First-principles data

[r²SCAN+rVV10] (10-14) MgCl2, ligand transfer Cl* + Hhfac → hfac* + HCl, which hands hfac to a top Mg atom (originally bonded to 5 Cl), 1.56 nm² supercell: zero-point energy contribution to the adsorption energy prior to reaction = 0 eV, ZPE(separated products) − ZPE(separated reactants) = -0.16 eV